[r2SCAN on HSE06 geometries] wurtzite zinc(II) oxide, nitrogen incorporated on the oxygen sublattice next to silver incorporated on the zinc sublattice, charge +2, spin 1, about Cs symmetry, nucleus: O with 3 Zn at 1.92 to 1.94 Å and 1 Ag at 2.25 Å, 3.24 Å from the atom with the most spin, mean of 2 alike: ¹⁷O quadrupole coupling constant = 2.10 MHz, N↑ − N↓ in the atom's Voronoi cell = 0.041 electrons
[r2SCAN on HSE06 geometries] monoclinic zirconium oxide (space group P2_1/c, #14), magnesium incorporated on the zirconium sublattice next to carbon incorporated on the oxygen sublattice, charge +1, spin 1/2, on the O site with 3 Zr at a mean 2.09 Å, about C1 symmetry, nucleus: O with 4 Zr at 2.14 to 2.33 Å, 2.62 Å from the atom with the most spin (remark: this charge is never the stable one): ¹⁷O quadrupole coupling constant = -0.91 MHz, N↑ − N↓ in the atom's Voronoi cell = 0.017 electrons
[DD-PBE0 on HSE06 geometries] zircon-type ZrSiO4, hydrogen at an interstitial site next to fluorine incorporated on the oxygen sublattice, charge -1, spin 1/2, about C1 symmetry, nucleus: O with 1 Si at 1.61 Å and 2 Zr at 2.19 Å, 2.19 Å from the atom with the most spin, the lower in isotropic coupling's size of 2 such (remark: the sign means little, as η is near 1): ¹⁷O quadrupole coupling constant = -2.80 MHz
[DD-PBE0 on HSE06 geometries] alpha-Al2O3 (space group R-3c), Rh on Al's site, charge +2, spin 1, about C1 symmetry, nucleus: O with 3 Al at 1.88 to 2.03 Å and 1 Rh at 1.94 Å, 1.94 Å from the atom with the most spin (remark: the sign means little, as η is near 1): ¹⁷O quadrupole coupling constant = -5.76 MHz
[r2SCAN on HSE06 geometries] baddeleyite-type hafnium dioxide, copper at an interstitial site next to lutetium incorporated on the hafnium sublattice, charge +1, spin 1/2, about C1 symmetry, nucleus: O with 1 Cu at 1.91 Å and 3 Hf at 2.13 to 2.19 Å, 1.91 Å from the atom with the most spin: ¹⁷O quadrupole coupling constant = -3.43 MHz, N↑ − N↓ in the atom's Voronoi cell = 0.105 electrons
[r2SCAN on HSE06 geometries] α-quartz GeO2 (space group P3121), interstitial H next to interstitial H, charge +1, spin 1/2, about C1 symmetry, nucleus: O with 1 H at 0.98 Å and 2 Ge at 1.85 to 1.99 Å, 1.99 Å from the atom with the most spin (remark: this charge is never the stable one): ¹⁷O quadrupole coupling constant = 8.41 MHz, N↑ − N↓ in the atom's Voronoi cell = 0.025 electrons
[r2SCAN on HSE06 geometries] B1 magnesia, scandium incorporated on the magnesium sublattice next to scandium incorporated on the magnesium sublattice, charge +1, spin 1/2, about D2h symmetry, nucleus: O with 5 Mg at 2.09 to 2.13 Å and 1 Sc at 2.17 Å, 2.17 Å from the atom with the most spin, mean of 4 alike: ¹⁷O quadrupole coupling constant = -0.38 MHz, N↑ − N↓ in the atom's Voronoi cell = 0.017 electrons
[r2SCAN on HSE06 geometries] HfZrO4 (space group Pc), F on O's site next to Ga on Hf's site, polar orthorhombic phase, Hf and Zr in alternate (001) planes, charge -1, spin 1/2, on the O site with 2 Hf and 1 Zr at a mean 2.11 Å, about C1 symmetry, nucleus: O with 1 Ga at 1.97 Å, 1 Hf at 2.09 Å and 1 Zr at 2.10 Å, 1.97 Å from the atom with the most spin (remark: this charge is never the stable one): ¹⁷O quadrupole coupling constant = -2.67 MHz, N↑ − N↓ in the atom's Voronoi cell = 0.081 electrons